DFT results

Calculations on orthorhombic AsFe2NY in Cmcm with r2SCAN yield a net spin moment of 0.00 μ_B/atom.

Calculations on orthorhombic ISbSe in Pnma with rev-vdW-DF2 yield a crystal density of 5.69 g/cm3 and an E_compound − E_competing phases of -36 meV per atom. In experiments on it, the density is 5.88 g/cm³ (298 K, X-ray).

With r2SCAN, we obtain for cubic BeMgSc2 in Fm-3m a crystal density of 2.64 g/cm3, an E_compound − E_competing phases of 138 meV per atom, a cohesive energy (E_coh) of 3.33 eV atom⁻¹ and a total DOS at the Fermi energy of 0.88 per eV per atom.

Calculations on rhombohedral FeO6Pb2W in R-3 with r2SCAN+rVV10 yield a calculated electronic band gap of 0.00 eV.

With HSE06, we obtain for trigonal O6Ta2Zn in P312 a calculated electronic band gap of 4.60 eV. Measurements on O6Ta2Zn (Pbcn) find a band gap of 4.36 eV.

With r2SCAN+rVV10, we obtain for Sb3O2ClF4 in P-1 a lattice energy (E_latt) of 314.7 kJ mol⁻¹.

Calculations on orthorhombic Mn3O6Tl in Cmcm with r2SCAN yield a maximum local magnetic moment of 3.18 μB, a volume magnetization μ0M of 0.00 T and an energy advantage of parallel spin alignment over the best alternative arrangement of -39 meV per magnetic atom.

With PBE, we obtain for MgW4Pt5 in P4/m a net spin moment of 0.00 μ_B/atom.

With r2SCAN, we obtain for orthorhombic Hf2SSe5Sn2 in Pmn21 a net spin moment of 0.00 μ_B/atom.

Calculations on the cubic VZn3(111) surface in Pm-3m with r2SCAN yield a work function φ of 4.35 eV.

Calculations on KCoFeO4 in Cc with r2SCAN yield a net spin moment of 0.00 μ_B/atom.

With r2SCAN+rVV10, we obtain for rhombohedral Mg5O9Te2 in R32 a rigidity modulus of 36 GPa and a Young's modulus E of 86 GPa.

Calculations on O3-type FeNaO2 with r2SCANh yield a calculated minimum direct energy gap of 3.31 eV and a crystal density of 4.39 g/cm3. In experiments on FeNaO2 (phase not stated), the density is 4.05 g/cm³.

Calculations on Au3SeBr in R3m with r2SCAN+rVV10 yield a crystal density of 9.45 g/cm3, an E_compound − E_competing phases of 195 meV per atom and a cohesive energy (E_coh) of 3.04 eV atom⁻¹.

With r2SCAN+rVV10, we obtain for Rb3SrLa3Se7 in R3m a first-stage gravimetric selenium release capacity of 18.0 %.

Calculations on NaRa2IO6 in R-3m with r2SCAN (remark: the crystal is unstable) yield an O2 release energy of 3.09 eV per molecule.

Calculations on hexagonal HfN2Zr in P63/mmc with r2SCAN yield a formation energy per atom of -1.97 eV atom⁻¹.

With r2SCAN, we obtain for rhombohedral F6IrLi in R-3 a net spin moment of 0.00 μ_B/atom.

With PBEsol, we obtain for CrRu2O6 in P42/mnm a net spin moment of 0.00 μ_B/atom.

With r2SCAN, we obtain for cubic CCe3Tl in Pm-3m a maximum local magnetic moment of 0.75 μB, a volume magnetization μ0M of 0.24 T, a spin polarization ratio at the Fermi energy (absolute value) of 59 % and an energy advantage of parallel spin alignment over the best alternative arrangement of 10 meV per magnetic atom.

Calculations on monoclinic NbScSe4 in P2/m with r2SCAN (remark: the magnetic order is undecided) yield a net spin moment of 0.01 μ_B/atom.

With r2SCAN, we obtain for hexagonal BeOs3Sc3Si2 in P-62m a net spin moment of 0.00 μ_B/atom.

With r2SCAN, we obtain for monoclinic AsNpSe in P21/m a crystal density of 9.15 g/cm3, an E_compound − E_competing phases of -92 meV per atom, a cohesive energy (E_coh) of 4.76 eV atom⁻¹ and a total DOS at the Fermi energy of 0.06 per eV per atom.

Calculations on cubic Ba2P in Fd-3m with r2SCAN+rVV10 yield a crystal density of 3.46 g/cm3, an E_compound − E_competing phases of 41 meV per atom, a cohesive energy (E_coh) of 3.68 eV atom⁻¹ and a total DOS at the Fermi energy of 0.41 per eV per atom.